| Compound | Symmetry | Method | Density of states N(E) averaged over approximately EF ± 0.4 eV [states/eV per atom] | Maximum zone-centre phonon frequency ω_max of the modelled cell [cm⁻¹] |
|---|---|---|---|---|
| tetragonal Zr₄CoPd | I422 | HSE06 | 0.921 | 209.1 |